DFT results

According to LDA, Sr4P2ClBr (P2/m) (remark: doubtful) has an effective mass of electrons of 0.41 m0.
According to PBEsol, TaAsO5 (P4/nmm, tetragonal) has an effective mass of electrons of 0.79 m0.
At the MS0 level, AgHBrI (Pm, monoclinic) (remark: doubtful: the gap is so narrow that the bands may be inverted) shows an effective mass of electrons of 0.42 m0.
At the r2SCAN level, SrPtH4 (strontium platinum hydride) (Immm, orthorhombic) shows an effective mass of electrons of 0.30 m0.
At the PBEsol level, Rb2PbCd2Te4 (rubidium lead cadmium telluride) (C2/m, monoclinic) shows an effective mass of electrons of 0.27 m0.
According to MVS, Ga2S2BrI (Pmm2, orthorhombic) has an effective mass of electrons of 0.45 m0.
According to rVV10, SrBi2S4 (strontium bismuth sulfide) (R-3m, rhombohedral) has an effective mass of electrons of 0.26 m0.
At the r2SCAN level, BaCaBiF (barium calcium bismuth fluoride) (P4/nmm, tetragonal) shows an effective mass of electrons of 0.70 m0.
At the HSE06 level, LiYSe2 (lithium yttrium selenide) (P3m1, trigonal) shows an effective mass of electrons of 0.77 m0.
According to GAM, HfSn2GeO8 (Cmm2) has an effective mass of electrons of 0.29 m0.
According to PBEsol, KYLuF7 (Amm2) has an effective mass of electrons of 0.58 m0.
According to HSE06, KSrBiBr6 (potassium strontium bismuth bromide) (P312, trigonal) (remark: doubtful) has an effective mass of electrons of 1.06 m0.